First-principles data

Sn₃InRh₄La₂ in P4̄m2, no. 115, neutral native Rh interstitial (Rhᵢ), pure-element reservoirs, 30-atom supercell by r²SCAN (remark: doubtful: it includes the strain energy of another functional's geometry) => formation energy 0.71 eV
Al₆Cu₂CoRu in P3m1, no. 156, neutral Cu vacancy (VCu) (next to 8 Al and 3 Co), pure-element reservoirs, 30-atom supercell by r²SCAN => formation energy 1.42 eV
Zn₄Ag₄Au₅ in P1̄, no. 2, neutral Zn vacancy (VZn), pure-element reservoirs, 26-atom supercell by r²SCAN => formation energy 0.69 eV
GeSi₁₃ in C2, no. 5, neutral Ge antisite on the Si site (GeSi) (site 2 of 7), 56-site supercell, μ_Ge at the Ge-rich limit by r²SCAN (remark: doubtful: it includes the strain energy of another functional's geometry) => formation energy 0.07 eV
Ir₂WV in P4/mmm, no. 123, neutral Ir antisite on the vanadium site (Ir_V), pure-element reservoirs, 32-atom supercell by r²SCAN => formation energy 0.39 eV
Ti3VC2 in P63/mmc, neutral N interstitial, 48-atom cell, from the pure elements by r²SCAN+rVV10 (remark: doubtful: the cells may differ in a second way, such as a distortion that only some of them made, so their differences needn't come from the stated change) => formation energy -4.54 eV
Al₂Ga₅P₇ in R3m, no. 160, neutral Ga vacancy (VGa) (site 5 of 5), pure-element reservoirs, 42-atom supercell by HSE06 (remark: doubtful: it includes the strain energy of another functional's geometry) => formation energy 5.55 eV
Sn₂CdBeAs₄ in I4̄2m, no. 121, neutral Be vacancy (VBe), pure-element reservoirs, 32-atom supercell by SCAN (remark: doubtful: it includes the strain energy of another functional's geometry) => formation energy 2.20 eV
CoMg₄ in I4/m, no. 87, neutral Co vacancy (VCo), 60-site supercell, μ_Co at the Co-rich limit by r²SCAN+rVV10 (remark: doubtful: it includes the strain energy of another functional's geometry) => formation energy -1.32 eV
ZnCd₄Mg₂Se₇ in R3m, no. 160, neutral Cd vacancy (VCd) (site 3 of 4), pure-element reservoirs, 42-atom supercell by r²SCAN+D4 (remark: doubtful: it includes the strain energy of another functional's geometry) => formation energy 3.86 eV
La₈As₃PS₄ in R3̄m, no. 166, neutral native As interstitial (Asᵢ), pure-element reservoirs, 32-atom supercell by PET-OMat-S (machine-learned potential) (remark: doubtful: a label or description may not fit the structure that was computed) => formation energy 1.61 eV
AlIn₃N₃As in P3m1, no. 156, neutral N vacancy (VN) (site 3 of 3), pure-element reservoirs, 32-atom supercell by r²SCAN+SOC => formation energy 2.42 eV